At the DFT-PBEsol level, the (100) surface of GaTaO4 [C2/m] (18.0 Å film) shows an electron affinity of 3.02 eV. According to DFT-r2SCAN, AsBr6CdTl (11-20) [P312] (13.9 Å thick) has an electron affinity of 3.82 eV. According to rVV10, CdGe2O5 (100) [P-1] (9.7 Å thick) has an electron affinity of 5.29 eV. According to HSEsol, the (100) surface of Na2CdSiSe4 [I-4] (10.0 Å film) has an electron affinity of 3.23 eV. At the PBEsol+D3 level, a (11-20) slab of magnesium copper selenide (MgCu2Se2) [R-3m] (3.9 Å thick) shows an electron affinity of 3.43 eV. According to vdW-DF3-opt2, the (001) surface of KLiCu2Br4 [I222] (8.3 Å film) has an electron affinity of 3.41 eV. According to DFT-PBEsol, a (010) slab of thallium zirconium selenide (Tl2ZrSe3) [P2_1/m] (4.0 Å thick) has an electron affinity of 3.88 eV. According to vdW-DF2, a (110) slab of copper bismuth oxide (CuBi3O6) [P2/m] (12.6 Å thick) has an electron affinity of 5.05 eV. According to AM05, potassium niobium oxide (10-11) [R-3] (9.1 Å thick) has an electron affinity of 1.61 eV. At the mBEEF level, copper(II) hexafluorozirconate (100) [C2/m] (8.6 Å thick) shows an electron affinity of 7.88 eV. According to DFT (LDA), a slab cut parallel to the (11-20) plane of indium telluride (In3Te2) (approximately 9 Å thick, with Sc on the outermost In sites) has an electron affinity of 3.82 eV. According to DFT-HSE06, Cl4K2O2Os (101) [I4/mmm] (21.7 Å thick) has an electron affinity of 3.82 eV. According to DFT-r2SCAN, a (010) slab of tin germanide (SnGe5) [P2_1/m] (8.2 Å thick hydrogen-passivated film) has an electron affinity of 3.45 eV. At the HISS level, CGe6Si (11-20) [R3m] (7.6 Å thick) (remark: doubtful: this k-mesh is coarse for a metal) shows an electron affinity of 4.52 eV. According to DFT-PBEsol, H2Rb2Te (010) [C2/c] (11.8 Å thick) has an electron affinity of 1.24 eV. At the HISS level, a (010) slab of cadmium zinc oxide (CdZn2O3) [Cc] (15.1 Å thick) shows an electron affinity of 4.14 eV.